DFT results

formula & system & theory & remark & result \\
\hline
AlN(0001) with 3/4 ML NH2 and 1/4 ML NH3 on the top-layer Al atoms & reaction N-H* + HfCp(NMe2)3 → N-Hf(C5H5)(NMe2)2* + HNMe2 (HfCp(NMe2)3 = (cyclopentadienyl)tris(dimethylamido)hafnium), A = 1.00 nm² per cell & r²SCAN+rVV10 & the polar slab has an unscreened field & Bader charge on the reacting Hf atom in the transition state 2.40 e \\
native oxide of tungsten, modeled as amorphous WO3 with 4.1 OH per nm² & reaction O-H* + HfI4 → O-HfI3* + HI, A = 1.46 nm² per cell & r²SCAN+rVV10 & one patch of a glass that a learned potential made & Bader charge on the reacting Hf atom in the transition state 2.29 e; Bader charge on the reacting I atom in the transition state -0.15 e \\
bare (111) face of copper & reaction Hf(NMe2)4 → Hf(NMe2)3* + NMe2* (Hf(NMe2)4 = tetrakis(dimethylamido)hafnium) at a full inhibitor layer of acetylacetone (enol) (bound by Hacac → C5H7O2* + ½ H2; 2.7 per nm²), less one molecule per cell,, A = 1.48 nm² per cell & r²SCAN+rVV10 & the inhibitors move aside, over an unknown barrier & Bader charge on the reacting Hf atom in the transition state 2.28 e; Bader charge on the reacting N atom in the transition state -1.14 e \\
bare (0001) face of ruthenium & reaction HfCl4 → HfCl3* + Cl* at a full inhibitor layer of thiophene (bound by thiophene → C4H4S*; 2.5 per nm²), A = 1.57 nm² per cell & r²SCAN+rVV10 & an unconfirmed saddle & Bader charge on the reacting Hf atom in the transition state 2.25 e; Bader charge on the reacting Cl atom in the transition state -0.58 e \\
α-cristobalite SiO2(101) surface with a single-silanol density of 4.9 nm⁻² & reaction O-Hf(C5H5)(NMe2)2* + HCOOH → O-Hf(C5H5)(NMe2)(O2CH)* + HNMe2 (co-reactant's ligand exchange; following O-H* + HfCp(NMe2)3 → O-Hf(C5H5)(NMe2)2* + HNMe2; the grafted Hf is bonded to one O of the surface), A = 1.63 nm² per surface cell & r²SCAN+rVV10 & - & Bader charge on the reacting Hf atom in the transition state 2.45 e; Bader charge on the reacting N atom in the transition state -1.25 e; Bader charge on the reacting H atom in the transition state 0.60 e \\
clean (001) facet of m-HfO2 & etch step CF3I(g) → CF3 (on 1 O) + I (on 2 Hf) (CF3I breaking its C-I bond), surface area of 1.06 nm² per cell & r²SCAN+rVV10 & the surface is metastable, as it has a lower form & Bader charge on the reacting Hf atom in the transition state 2.66 e; Bader charge on the reacting O atom in the transition state -1.15 e; Bader charge on the reacting C atom in the transition state 1.91 e; Bader charge on the reacting I atom in the transition state -0.17 e \\
bare (110) face of molybdenum & reaction Hf(NMe2)4 → Hf(NMe2)3* + NMe2* (Hf(NMe2)4 = tetrakis(dimethylamido)hafnium), A = 1.12 nm² per cell & r²SCAN+rVV10 & - & Bader charge on the reacting Hf atom in the transition state 2.02 e; Bader charge on the reacting N atom in the transition state -1.18 e \\